compound & case & method & remark & result \\
\hline
NaCl-type MgO with 1 Be substituted for Mg per 16 formula units & (111) film at +1% biaxial strain, space group Cm, pseudocubic axes a ≤ b ≤ c, single domain at 0 K and fixed strain & PBEsol & the same calculation in r2SCAN+rVV10 missed its lab check; r2SCAN+rVV10 misses the rise in permittivity seen in real (Be,Mg)O films & lowest principal static dielectric constant 10.5; intermediate principal static dielectric constant 10.6; highest principal value of the static permittivity tensor 11.2 \\
clean W(110) & Ta atom (in C8H24N4Ta; bonded to 4 N, and to 2 W of the surface) of reacted Ta(NMe2)5 (split into C8H24N4Ta (on W) and C2H6N (on W)), surface coverage 0.88 nm⁻² & r²SCAN ΔSCF on r²SCAN+rVV10 geometries & its lab check passed, but had no case like this; its calibration, in a metal, may not carry over; other products may be lower; less sure for a transition metal in a compound & Ta 4f7/2 core-level binding energy relative to EF (calibrated against one experimental peak) 23.46 eV \\
reaction Ni(Cp)* → Ni* + (Cp)* on Al/Ni-terminated NiAl(110) & - & harmonic transition-state theory on RPBE//rev-vdW-DF2 & - & base-10 logarithm of the forward reaction rate constant in s⁻¹ at 200 °C -8.8; base-10 logarithm of the forward reaction rate constant in s⁻¹ at 300 °C -5.1; base-10 logarithm of the forward reaction rate constant in s⁻¹ at 400 °C -2.4; base-10 logarithm of the per-site reverse rate constant in s⁻¹ at 300 °C and unit coverages 10.8 \\
bare (100) face of TiN & reaction IMe → C5H8N2* (in which its C bonds to the surface's N; IMe = 1,3-dimethylimidazol-2-ylidene), 1.16 nm² supercell, gas pressure 10 Pa & transition-state theory on r²SCAN+rVV10 & this method missed its lab check on sticking probabilities; the product can fall back, so it assumes a further step that takes 1 s & log10(net TOF / s⁻¹) at 150 °C, without competing reactions -3.6; log10(net TOF / s⁻¹) at 250 °C, without competing reactions -3.3; log10(net TOF / s⁻¹) at 350 °C, without competing reactions -4.5; log10(net TOF / s⁻¹) at 450 °C, without competing reactions -5.9 \\
reaction Ta(N(CH3)2)5(NH2)* → Ta(N(CH3)2)5(NH)* + H* on N-terminated ε-TaN(10-11) & - & r²SCAN+rVV10//rev-vdW-DF2 & the same calculation in rev-vdW-DF2 missed its lab check & transition-state energy relative to the adsorbed reactant 0.91 eV \\
the reaction NH* → H* + N* on Si-terminated Mo5Si3(110) & - & RPBE//rev-vdW-DF2 & - & transition-state energy relative to the adsorbed reactant 1.55 eV \\
wurtzite Al0.75Sc0.25N with As on 8.33% of the anion sites & stress-free, one quasi-random Al36Sc12N44As4 cell & LDA & the same calculation in HSE06 missed its lab check & theoretical electronic band gap (counting any defect levels) 1.4 eV \\
alpha-quartz SiO2 & H–N defect pair (H_i–N_O), charge +1, spin 1/2, about C1 symmetry, nucleus: O with 2 Si at 1.61 to 1.62 Å, 3.26 Å from the atom with the most spin & r²SCAN on HSE06 geometries & in a test radical the isotropic part was over 25% off the all-electron value & isotropic part of the ¹⁷O hyperfine tensor -3.05 MHz; ¹⁷O dipolar hyperfine coupling T (A∥ = a_iso + 2T) -1.51 MHz \\
symmetric [1-210] tilt GB on the (30-34) plane in hcp Ru & - & RPBE & the same calculation in r2SCAN missed its lab check & grain boundary formation energy 1.630 J/m^2 \\
rutile TiO2 & (100) film strained 25% of the way to the lattice of IrO2, space group P42/mnm, the ideal rutile cell's axes, single domain at 0 K and fixed strain & LDA & the same calculation in r2SCAN+rVV10 missed its lab check; functionals disagree on whether it's polar; undoped rutile TiO2 comes out much too soft & average static permittivity ⟨εs⟩ 670; through-thickness static relative permittivity 290; static dielectric constant along a 290; static permittivity in the b direction 292; static permittivity εc 1420 \\
C_i at the Σ3(111)[1-10] STGB in bcc Mo & C boundary coverage Γ = 1/(0.17 nm²), extension normal to the boundary at 0 K with the in-plane lattice clamped, bicrystal with 30 sites, least width 4.5 Å and 14 Å between adjacent boundaries & RPBE & not checked against measurements; a rearranged structure's, as it gave way in part first, so it may depend much on the loading steps; usually a few % past an instability & ideal tensile strength (ITS, max. normal stress) 33.8 GPa \\
RuF3 adsorbate on Al-terminated RuAl(100) bearing 7.4 C atoms nm⁻² & 1.07 nm² of surface per periodic cell & r²SCAN+rVV10//rev-vdW-DF2 & the same calculation in rev-vdW-DF2 missed its lab check on clean surfaces; the surface itself rearranges; the layer rearranges into a lower form than its reference; the layer has a lower arrangement that the search missed; the search may have missed a lower arrangement of the layer & E_ads (negative if bound) -6.73 eV \\
gaseous Nb(NEt2)3⁻ & quartet, anion of: tris(diethylamido)niobium & r²SCAN-D4//ωB97X-D3(BJ) & - & electronic spin-state splitting E_doublet − E_quartet 0.20 eV \\
heavily doped SiGe (F-43m) with 0.926% substitution of Ge by In ([In] = 2.2×10²⁰ cm⁻³) & ordered alloy, periodic dopants in charge state q = 0, undoped lattice parameters from r2SCAN, w/o SOC & LAK on r²SCAN geometries & not checked against measurements & valence band maximum minus Fermi energy for the pristine crystal with an equal number of holes in the rigid-band picture 0.134 eV; D(EF) for rigid bands of the pure host at matched hole density 2.5e+21 per eV per cm³ \\
gaseous SiF(NHtBu) & name: (tert-butylamido)fluorosilicon & ωB97M-V//ωB97X-D3(BJ) & not checked against measurements; the ion is at best metastable & adiabatic electron affinity (AEA) -0.35 eV \\
H on O's site in a stack of amorphous Al2O3 between W(110) electrodes with 6.2 more O per nm² & 1.5 Å from the outermost atomic plane of the electrode at interface 1, coordinated by 1 Al and 3 W, 8.8×10¹³ cm⁻² & HSE06 & one site in one model; the defect moves or rebonds away from this site; another form of the defect shifts it differently; only its sign was checked against measurements & electron barrier shift (positive for an increase in effective work function) 0.22 eV \\
zero-bias junction of w-Zn0.67Mg0.33O(0001) with N-terminated TaN(111) on both sides & 8-cation-layer film, minority cations ordered in zigzag chains, rocksalt TaN electrodes strained to the film lattice, monodomain with sharp interfaces, at the contact where P points away from the electrode & r²SCAN+rVV10 & not checked against measurements; an electrode reconstructed & 2D density of O(film)···Ta(electrode) close contacts 11.0 per nm²; d_min(O_film–Ta_electrode) 2.11 angstrom; average O–Ta contact length (O in the film, Ta in the electrode) 2.20 angstrom; 2D density of Zn(film)···Ta(electrode) close contacts 7.3 per nm²; d_min(Zn_film–Ta_electrode) 2.89 angstrom; average Zn–Ta contact length (Zn in the film, Ta in the electrode) 2.93 angstrom \\
P42/nmc tetragonal Hf0.5Zr0.5O2 containing 6.25% titanium on the metal sites & εxx = εyy = +1% referred to the polar phase's (001) plane, this phase's own lowest-energy orientation, one SQS realization, Hf15Zr15Ti2O64 & HSE06 on r²SCAN+rVV10 geometries & not checked against measurements; the tetragonal cell is distorted, and is tetragonal only on average & theoretical electronic band gap (counting any defect levels) 5.2 eV \\
α-Al2O3 & C-for-O substitution, RTA at 300 K, 1×10²⁰ cm⁻³ defects in the +4 charge state, C displaced on relaxation into an interstitial–vacancy-like pair, without phonon–carrier scattering & r²SCAN + T-matrix and Boltzmann transport & this method missed its lab check on dopants that give free carriers; the defect's scattering is probably a little low & ν at 50% cumulative κL 3.6 THz; mean free path below which phonons carry 50% of the heat 77 nm \\
monoclinic HfO2 & Sc-for-Hf substitution, N↑ − N↓ equivalent to 1 μB at q = 0 and 0 μB at q = -1 & DD-r²SCAN & the same atoms are lower as another defect; such values missed their lab check & ħω_eff, charge state q = 0, along the 0/-1 configuration coordinate 29 meV; E(q = -1, Req of q = 0) − E(q = -1, Req of q = -1) 1.37 eV; SHR in charge state -1, from the geometry of charge state 0 37; ħω_eff, charge state q = -1, along the 0/-1 configuration coordinate 32 meV; emission FWHM at 0 K for electron capture in charge state 0 0.56 eV \\
zinc-blende InP & B-for-P substitution & HSE06 & a further charge may be stable & highest thermodynamically stable charge state 0.00 e; lowest charge state that is stable -2 e \\
one Mo atom on free-standing graphene with a six-atom hole (one ring) & - & r²SCAN+rVV10 & not checked against measurements; the atom falls into the opening, which then holds it; leaving the opening costs more & permeation barrier across the sheet, referenced to the landing site 0.00 eV \\
7L MoS2 (AbA BcB CaC AbA BcB CaC AbA) & site letters run upward through the stack, cations lowercase and anions uppercase & LDA & not checked against measurements; the LDA lacks long-range dispersion & interlayer binding energy per interface 12.55 meV/Å^2 \\
decomposition RhH(PF3)4* → Rh(PF3)4* + H* over MnP-structured RhSi (011), Si termination, axes b < a < c & - & rev-vdW-DF2 & this method puts whole depositions too far uphill & reaction energy with each species adsorbed separately -0.92 eV \\
low-density a-InGaZnO4 (ρ = 5.24 g/cm³) & O atom (neighbours Zn at 1.84 Å (which has 3 O), Ga at 1.86 Å (4 O), Zn at 1.90 Å (4 O); 3.05 Å from the defect) at an O vacancy (charge +2; the missing O was bonded to 2 Ga and 1 Zn; nearest metals Zn at 2.8 Å, Ga at 3.0 Å, Ga at 3.1 Å, Ga at 3.1 Å and Zn at 3.1 Å), broadened by 1 eV, energy scale aligned to the experimental peak of ZnO & r²SCAN with half a core hole & not checked against measurements; a learned potential made the glass; includes a lasting rearrangement of the glass & O K-edge XANES peak height (absolute cross section, peak 1 of 2) 1.21 Mb; peak absorption cross section at the oxygen K edge (2nd peak out of 2) 0.54 Mb \\
gas-phase reaction CH3Br → CH2Br + H & - & a collision-limit estimate on ωB97M(2)//PBE0-D3(BJ) & not checked against measurements & upper bound on log10(k∞/s⁻¹) at 200 °C -29.2; upper bound on log10(k∞/s⁻¹) at 300 °C -21.0; upper bound on log10(k∞/s⁻¹) at 400 °C -15.2 \\
AlH(CH3)Cl···SiHCl2CH3 product complex formed by gas-phase ligand exchange between Al(CH3)2Cl and SiH2Cl2 & spin singlet & ωB97X-D3(BJ) & - & distance between the Al and C atoms whose bond is broken in the reaction 4.49 angstrom; Al-C MBO (bond broken on reaction) 0.00; distance between the Si and H atoms whose bond is broken in the reaction 3.68 angstrom; Si-H MBO (bond broken on reaction) 0.00; Al–H distance (bond formed in the reaction) 1.58 angstrom; bond order (Mayer) of the Al–H bond formed on going from reactants to products 0.96 \\
the aqueous cleavage of the Ge-N bond of Ge(OH)3-NHGe(OH)3 (a cluster model of the oxidised surface of a nitride of Ge) by water & 3 further explicit waters, in pure water, an alternative to the lowest path found, associative path & ωB97M-V/SMD//B3LYP-D4 & this method missed its lab check & activation free energy at 25 °C (largest rise from the reactants or any earlier minimum) 65.1 kJ/mol \\
Pca2₁ Hf0.5Zr0.5O2 with 18.8% In on cation sites, compensated by vacancies on 4.69% of O sites & no applied stress, one SQS realization with cell contents Hf13Zr13In6O61 & r²SCAN+rVV10 & the polar phase is strongly distorted; a more distorted form of the stress-free polar phase is lower & effective coordination number of indium 6.3; mean bond length of indium atoms 2.208 angstrom; effective coordination number of hafnium 6.6; mean bond length of hafnium atoms 2.128 angstrom; effective coordination number of zirconium 6.4; mean bond length of zirconium atoms 2.131 angstrom \\
gas-phase dissociation AlCl2(OMe) → AlCl2 + OCH3 & - & B2GP-PLYP-D3(BJ)//ωB97X-D3(BJ) & not checked against measurements & dissociation energy at 0 K 4.85 eV \\
hydroxylated m-ZrO2(-111) with 4.5 bridging OH/nm² & tetrakis(dimethylamido)zirconium adsorbed on a full inhibitor layer of bis(dimethylamino)dimethylsilane (bound by SiMe2(NMe2)2 + H* → SiC4H12N* + C2H7N; 2.3 per nm²), 1.33 nm² supercell, gas pressure 10 Pa & transition-state theory on rev-vdW-DF2//r²SCAN+rVV10 & not checked against measurements; the reference layer relaxed to a lower form; with estimated vibrations & log10 of the equilibrium fractional coverage by the intact molecule at 250 °C, ignoring reactions -10.7 \\
gaseous NbF2 & name: niobium difluoride & ωB97X-D3(BJ) & - & r(Nb-F) (center to ligand) 1.884 angstrom; F–Nb–F valence angle 161 ° \\